VFe5 in P4/mmm | r²SCAN | 450 nm reflectance: 53 % | 550 nm reflectance: 52 % | 633 nm reflectance: 56 % | 650 nm reflectance: 57 %